When the etch step (*O)2SiF2 + HF(g) → (*O)SiF3 + *OH (HF breaking the Si-O back bond, with a neighbouring group of the surface as the proton's relay; once the site has reacted with 1 HF) on α-cristobalite SiO2(101) at 4.9 NH2/nm² (periodic slab with a lateral area of 1.63 nm²) is calculated with RPBE//r2SCAN+rVV10 (remark: not checked against measurements; the surface is metastable, as it has a lower form), the E_ads of the reactant (negative if bound) is -0.39 eV and the product energy relative to the separated reactants is -0.27 eV.